First-principles data

| formula | space group | system | functional | result |
|---|---|---|---|---|
| CoTi4 | I4/m, No. 87 | (100) surface plane, 14.0-Å-thick slab | BLYP | electronic density of states near the Fermi level (within about 0.2 eV) 1.375 states/eV per atom |
| Be4B | P4/nmm, No. 129 | (100) surface plane, 6.7-Å-thick slab | PBEsol | surface energy γ 2.21 J/m2 |